PET-OMat-S (machine-learned potential) predicts that YGa3 (Pm-3m) (remark: without LO-TO splitting) has a highest zone-center phonon frequency of 193 cm-1.
optB86b-vdW predicts that HfVTi2O8 (Cmm2) (under biaxial strain of +0.5% in the (100) plane) (remark: doubtful) has a spin polarisation near the Fermi level of 91.58 %.
PBE+U gives ZnCoGaO4 (Imma) a volume of 10.3 Å³/atom.
PBE predicts that RbO3Cl (R3m) (-0.8% uniaxial strain parallel to [1-100]) has a lowest optical phonon at the zone centre (negative if imaginary) of 73.19 cm⁻¹, a mean electronic relative permittivity of 2.293 and a long-wavelength refractive index (mean over directions) of 1.514. Experiment gives unstrained RbO3Cl (R3m) a refractive index of 1.572 (at 589 nm, in the basal plane).
PBEsol gives W3Mn3Pt2 (P-6m2) a volume of 13.7 Å³/atom.
PBE gives BaSrZr2O6 (P4/mmm) a calculated smallest direct gap of 3.515 eV.
r2SCAN predicts that TiZr2NbSi4 (Pmmm) has a density of states within about 0.2 eV of the Fermi level of 0.482 states/eV per atom.
LDA gives NbTi3Si2Ge2 (Pmmm) a density of states within about 0.2 eV of the Fermi level of 0.615 states/eV per atom.
r2SCAN gives Ru4GeSi3 (R3) a lowest optical phonon at the zone centre (negative if imaginary) of 153.1 cm⁻¹.
PBE+U predicts that EuSn2Ge3 (Pbcm) has a lattice constant a of 13.07 Å, a lattice constant b of 6.302 Å and a lattice constant c of 7.721 Å.
optB88-vdW gives Co2Cu2AlGaAs2 (Pm) (under biaxial strain of +2.4% in the (100) plane) a density of states within about 0.2 eV of the Fermi level of 0.426 states/eV per atom.
PBE+D3(BJ) gives CsLuC2O6 (C2/c) (P = 20 GPa) a volume of 11.3 Å³/atom.
PBEsol predicts that an isolated sheet of P2Se3 (uniaxial strain ε_yy = -1%, y in-plane and ⊥ shortest lattice vector) has an ionization energy of 5.42 eV.
vdW-DF-cx gives Mg2Pb (Fm-3m) (remark: without LO-TO splitting) a highest zone-center phonon frequency of 243 cm-1.
HSE06+D3(BJ)-ATM gives TiSiN2O (Cc) a calculated band gap of 3.81 eV.
PBE gives CoCrO4 (Cmcm) (+2.4% (010) biaxial strain, out-of-plane dimension fixed) a largest spin moment on one atom of 2.442 μB, an energy relative to the unstrained cell of 8.595 meV/atom and a mean in-plane stress, positive in tension of 4.494 GPa.
GFN1-xTB (tight binding) predicts that ScB5P6 (Amm2) has a volume of 15.4 Å³/atom.
SevenNet-0 (machine-learned potential) predicts that AlBNSb (Cm) (-2.25% uniaxial strain along [010], other dimensions held) has an energy relative to the unstrained cell of 4.641 meV/atom and a uniaxial stress, positive in tension of -4.133 GPa.
PET-OMat-S (machine-learned potential) predicts that δ-TiN has a longitudinal speed of sound in a polycrystal of 9.509 km/s, a transverse speed of sound in a polycrystal of 5.360 km/s and an elastic Debye temperature of 834.5 K. Experimentally, TiN (Fm-3m) has a longitudinal speed of sound of 9.4 km/s (Brillouin scattering), a transverse speed of sound of 5.72 km/s (Brillouin scattering) and a Debye temperature of 636 K (B1, calorimetric, computed per mole of metal atoms only, low-temperature specific heat).
MACE-MPA-0 (machine-learned potential) predicts that Ta2AsP (Imm2) (+0.5% uniaxial strain parallel to [010]) has a volume of 16.5 Å³/atom.
rev-vdW-DF2 gives GeZnO2 (P3m1) (remark: doubtful: the gap is so narrow that the bands may be inverted) a mean electron effective mass of 0.89 m_e.
PBE gives CdPbTe2 (P4/mmm) (P = 4 GPa) a lattice constant a of 4.381 Å, a lattice constant c of 6.181 Å, a density of 8.046 g/cm³, a mean distance to the nearest neighbour of 3.091 Å and a mean distance from the Te site to its 6 nearest neighbours of 3.095 Å.
LDA gives WSnSe4 (P-6m2) a formation energy of -0.22 eV/atom.
PBE+D3(BJ) predicts that rocksalt ZnS (Fm-3m) (remark: doubtful: it includes the strain energy of another functional's geometry) has a formation energy of -0.67 eV/atom. Experimentally, ZnS (phase not stated) has a formation enthalpy of -206 kJ/mol (298 K).